First-principles data

According to DFT-PBEsol, magnesium at the indium position (Mg_{In}) (site 4 of 4) in In₂AlSb₃ (indium aluminum antimonide) (P3m1, No. 156) (substituted fraction x = 1/12) has a cell parameter a of 4.491 angstrom, a lattice constant c of 22.40 angstrom, a mean distance between the dopant and its 4 nearest neighbours of 2.757 angstrom and a relative variation of the volume per atom of -0.447 %.